First-principles data

formula	space group	functional	E_form [eV atom⁻¹]
Sn3C5	P-43m	HSE06 hybrid DFT	1.24
Sn2SeTe	Pmmn, No. 59	HSE06 hybrid DFT	-0.26
GaPtLaN	P4/nmm, No. 129	DFT-LDA	-1.16
CsInBiH	P3m1	DFT-LDA	-0.32